DFT results

hybrid DFT (HSE06) gives the oxygen vacancy with an added fluorine atom near the interface of SiO2 deposited on the polar faces of Al0.25Ga0.75N (1.0 Å into the a-SiO2 layer from interface 1 with the (0001) metal face of Al0.25Ga0.75N) (remark: one site in one model; not checked against measurements) an E_b(F) at constant q = +1 (vs. free F atom, E_b > 0 means bound) of 7.19 eV, an E_b(F) at constant q = 0 (vs. free F atom, E_b > 0 means bound) of 5.32 eV and a binding energy with respect to free atomic fluorine for a Fermi level at the Al0.25Ga0.75N conduction-band edge (positive means favourable) of 5.73 eV.